Simulation summary

Within r2SCAN+rVV10, CsRb2TlCl4 (P2/m) is found to have a 5p-projected electron count per Cs site in the occupied bands of 6.0, an occupied Cs 5p band centre relative to the VBM of -6.32 eV, a 4p-projected electron count per Rb site in the occupied bands of 6.0, an occupied Rb 4p band centre relative to the VBM of -8.85 eV, a 6s-projected electron count per Tl site in the occupied bands of 1.9 and an occupied Tl 6s band centre relative to the VBM of -2.93 eV.

Within r²SCAN, CoPtZnAl (F-43m) is found to have a Co-3d N(EF) per eV per Co atom of 0.28, a Pt-5d N(EF) per eV per Pt atom of 0.11, a Zn-3d N(EF) per eV per Zn atom of 0.010 and an Al-3p N(EF) per eV per Al atom of 0.20.

Within r²SCAN, FeNi3Pd6 (P2_1/m) is found to have a net magnetization of 0.69 T and a Fermi-level spin polarization of -65 %.

BaLaCoNbO6 (P1) was studied in r2SCAN+U shifted to the HSE06 gap, where its photon energy hν at the 1 per micron onset of direct absorption equals 3.98 eV, its calculated absorption threshold measured from the band-gap energy equals 0.28 eV, its photon energy hν at the 10 per micron onset of direct absorption equals 4.40 eV, its absorption coefficient at 589 nm from direct transitions equals 0.00 per μm and its photovoltaic efficiency limit of a 0.5 μm film from direct optical transitions equals 0.0 %.